Computed values

DD-PBE0 on HSE06 geometries run on alpha-quartz silica, complex formed by H in an interstitial position and a vacant O site (H_{i}–Va_{O}), charge 0, spin 1/2, about C1 symmetry, nucleus: O with 2 Si at 1.61 Å, 3.85 Å from the atom with the most spin (remark: this charge is never the stable one) finished: isotropic ¹⁷O hyperfine constant A_iso = -1.88 MHz, ¹⁷O dipolar hyperfine coupling T (A∥ = a_iso + 2T) = -0.75 MHz, ¹⁷O NQCC = -5.42 MHz, integrated spin magnetization in the atom's Voronoi volume = 0.007 electrons
DD-PBE0 on HSE06 geometries run on monoclinic hafnium oxide in P21/c, B in an interstitial position (B_{i}), charge +2, spin 1/2, about C1 symmetry, nucleus: O with 1 B at 1.44 Å and 3 Hf at 2.20 to 2.31 Å, 1.44 Å from the atom with the most spin (remark: this charge is never the stable one) finished: isotropic ¹⁷O hyperfine constant A_iso = -17.5 MHz, ¹⁷O dipolar hyperfine coupling T (A∥ = a_iso + 2T) = -6.17 MHz, integrated spin magnetization in the atom's Voronoi volume = 0.040 electrons
r2SCAN on HSE06 geometries run on rutile titanium dioxide, Ga dopant on a Ti site (Ga_{Ti}), charge +1, spin 1, about Cs symmetry, nucleus: O with 3 Ti at 1.92 to 2.09 Å, 2.71 Å from the atom with the most spin, mean of 2 alike (remark: in a test radical the isotropic part was over 25% off the all-electron value) finished: isotropic ¹⁷O hyperfine constant A_iso = -8.37 MHz, ¹⁷O dipolar hyperfine coupling T (A∥ = a_iso + 2T) = 3.54 MHz
PBEsol on HSE06 geometries run on wurtzite zinc oxide in P63mc, complex formed by a vacant O site and a N dopant on an O site (Va_{O}–N_{O}), charge 0, spin 1/2, about Cs symmetry, nucleus: O with 4 Zn at 1.94 to 1.99 Å, 1.94 Å from the atom with the most spin, mean of 2 alike, the higher in isotropic coupling's size of 2 such (remark: this charge is never the stable one) finished: isotropic ¹⁷O hyperfine constant A_iso = -16.2 MHz, ¹⁷O dipolar hyperfine coupling T (A∥ = a_iso + 2T) = -3.65 MHz, ¹⁷O NQCC = -0.91 MHz, integrated spin magnetization in the atom's Voronoi volume = 0.026 electrons
DD-PBE0 on HSE06 geometries run on baddeleyite (zirconia), interstitial Zr (Zr_{i}), charge +3, spin 1/2, about C1 symmetry, nucleus: O with 4 Zr at 2.05 to 2.25 Å, 2.05 Å from the atom with the most spin finished: isotropic ¹⁷O hyperfine constant A_iso = -0.52 MHz, ¹⁷O dipolar hyperfine coupling T (A∥ = a_iso + 2T) = -3.78 MHz, ¹⁷O NQCC = -1.55 MHz, integrated spin magnetization in the atom's Voronoi volume = 0.029 electrons
HSE run on α-Al2O3 in R-3c, C on Al's site next to a vacancy of Al, charge -1, spin 1/2, about C1 symmetry, nucleus: O with 3 Al at 1.87 to 1.94 Å, with the most spin finished: isotropic ¹⁷O hyperfine constant A_iso = -52.1 MHz, ¹⁷O dipolar hyperfine coupling T (A∥ = a_iso + 2T) = -122 MHz, ¹⁷O NQCC = -13.1 MHz, EFG asymmetry parameter η = 0.20, integrated spin magnetization in the atom's Voronoi volume = 0.783 electrons, integrated s spin density inside the atomic PAW sphere = 0.012 electrons
HSE run on rutile germanium dioxide, vacant Ge site (Va_{Ge}), charge -3, spin 1/2, about C1 symmetry, nucleus: O with 2 Ge at 1.77 to 1.78 Å, 2.79 Å from the atom with the most spin finished: isotropic ¹⁷O hyperfine constant A_iso = -7.82 MHz, ¹⁷O dipolar hyperfine coupling T (A∥ = a_iso + 2T) = -3.45 MHz, integrated spin magnetization in the atom's Voronoi volume = 0.018 electrons, integrated s spin density inside the atomic PAW sphere = 0.001 electrons, net p-electron spin within the atom's projector augmented-wave sphere = 0.016 electrons
r2SCAN on HSE06 geometries run on cubic indium oxide, Cu dopant on an In site (Cu_{In}), charge +1, spin 3/2, on the In site with 6 O at a mean 2.18 Å, about C1 symmetry, nucleus: O with 1 Cu at 2.07 Å and 3 In at 2.18 to 2.26 Å, 2.07 Å from the atom with the most spin (remark: the ground state is unsure; in a test radical the isotropic part was over 25% off the all-electron value) finished: isotropic ¹⁷O hyperfine constant A_iso = -19.4 MHz, ¹⁷O dipolar hyperfine coupling T (A∥ = a_iso + 2T) = -8.08 MHz
DD-PBE0 on HSE06 geometries run on tetragonal strontium titanate in I4/mcm, Al dopant on a Ti site (Al_{Ti}), charge 0, spin 1/2, about C1 symmetry, nucleus: O with 2 Ti at 1.95 to 2.01 Å and 2 Sr at 2.64 to 2.65 Å, 2.72 Å from the atom with the most spin (remark: this charge is never the stable one; some of the distortion may be the host's own) finished: isotropic ¹⁷O hyperfine constant A_iso = -8.07 MHz, ¹⁷O dipolar hyperfine coupling T (A∥ = a_iso + 2T) = -12.8 MHz, ¹⁷O NQCC = -1.65 MHz, integrated spin magnetization in the atom's Voronoi volume = 0.076 electrons
HSE run on sinoite (disilicon dinitride oxide), complex formed by H in an interstitial position and a B dopant on a Si site (H_{i}–B_{Si}), charge +1, spin 1/2, about C1 symmetry, nucleus: O with 1 B at 1.43 Å and 1 Si at 1.64 Å, 2.45 Å from the atom with the most spin finished: isotropic ¹⁷O hyperfine constant A_iso = -17.8 MHz, ¹⁷O dipolar hyperfine coupling T (A∥ = a_iso + 2T) = -7.09 MHz, ¹⁷O NQCC = -6.64 MHz, EFG asymmetry parameter η = 0.18, integrated spin magnetization in the atom's Voronoi volume = 0.039 electrons, integrated s spin density inside the atomic PAW sphere = 0.002 electrons
DD-PBE0 on HSE06 geometries run on cassiterite (tin dioxide), vacant Sn site (Va_{Sn}), charge -2, spin 1, about Ci symmetry, nucleus: O with 2 Sn at 2.07 to 2.10 Å, with the most spin, mean of 2 alike (remark: this charge is never the stable one) finished: isotropic ¹⁷O hyperfine constant A_iso = -25.2 MHz, ¹⁷O dipolar hyperfine coupling T (A∥ = a_iso + 2T) = -67.0 MHz, ¹⁷O NQCC = -14.3 MHz, integrated spin magnetization in the atom's Voronoi volume = 0.915 electrons
DD-PBE0 on HSE06 geometries run on IGZO in P2/m, complex formed by a vacant In site and a W dopant on an In site (Va_{In}–W_{In}), Ga and Zn ordered in rows, charge +2, spin 1, on the In site with 6 O at a mean 2.19 Å and the In site with 6 O at a mean 2.19 Å, about C2 symmetry, nucleus: O with 1 Zn at 2.04 Å and 2 In at 2.20 to 2.22 Å, with the most spin, mean of 2 alike finished: isotropic ¹⁷O hyperfine constant A_iso = -23.7 MHz, ¹⁷O dipolar hyperfine coupling T (A∥ = a_iso + 2T) = -65.2 MHz, ¹⁷O NQCC = -14.3 MHz, integrated spin magnetization in the atom's Voronoi volume = 0.909 electrons